Calculated properties

We ran SevenNet-0 (machine-learned potential) on Sc3O in R-3c and found that its softest optical mode frequency at q = 0 (negative if unstable) is 69.97 cm⁻¹.
When NiV in P21/m (under uniaxial strain of +1.6% in the [010] direction) is calculated with r²SCAN, the softest optical mode frequency at q = 0 (negative if unstable) is 131.6 cm⁻¹.
We ran r²SCAN on gallium nitride (GaN) ([0001]–[1-100] shear strain: +3%) and found that its softest optical mode frequency at q = 0 (negative if unstable) is 136.6 cm⁻¹, its average κL at 300 K is 228.3 W m⁻¹ K⁻¹, its κ_lat ⊥ c at 300 K is 232.5 W m⁻¹ K⁻¹, its κL along the c axis at 300 K is 219.9 W m⁻¹ K⁻¹ and its orientation-averaged phonon thermal conductivity at 300 K for isotopically pure material is 318.0 W m⁻¹ K⁻¹. In the lab, unstrained GaN (P63mc) shows a thermal conductivity of 2 W/(cm K), or 200 W/(m K) (300 K). In the lab, unstrained GaN (wurtzite, P63mc) shows a thermal conductivity of 215 W/(m K) (in the basal plane, low defect density, natural isotopes) and a thermal conductivity of 225 W/(m K) (along c, low defect density, natural isotopes).
When InCoNiSc in F-43m (in the unit cell of ScIrCoIn) is calculated with HSE06, the softest optical mode frequency at q = 0 (negative if unstable) is 151.1 cm⁻¹.
When AlAuS2 in I-42d is calculated with r²SCAN, the softest optical mode frequency at q = 0 (negative if unstable) is -50.48 cm⁻¹.
We ran r2SCAN+D3(BJ)-ATM on SnLi2K2Te4 in C222 and found that its softest optical mode frequency at q = 0 (negative if unstable) is 37.66 cm⁻¹.
When bismuth oxytelluride (Bi2O2Te) in I4/mmm is calculated with MACE-MPA-0 (machine-learned potential), the softest optical mode frequency at q = 0 (negative if unstable) is 34.69 cm⁻¹.
We ran GAM on CdHgSeTe in R3m and found that its softest optical mode frequency at q = 0 (negative if unstable) is 18.90 cm⁻¹.
When ordered BeTe0.75Se0.25 in Amm2 is calculated with r²SCAN, the softest optical mode frequency at q = 0 (negative if unstable) is 27.95 cm⁻¹, the average high-frequency dielectric constant is 6.297 and the directionally averaged long-wavelength refractive index is 2.509.
When Ga3Ni2Co in P4/mmm is calculated with PBEsol, the softest optical mode frequency at q = 0 (negative if unstable) is 107.6 cm⁻¹.
We ran PBEsol on Zn2Be3SeTe4 in R3m (under uniaxial strain of -2.25% in the [11-20] direction) and found that its softest optical mode frequency at q = 0 (negative if unstable) is 36.64 cm⁻¹.
When Ti2CO in P4/mmm is calculated with MACE-MPA-0 (machine-learned potential), the softest optical mode frequency at q = 0 (negative if unstable) is 205.7 cm⁻¹.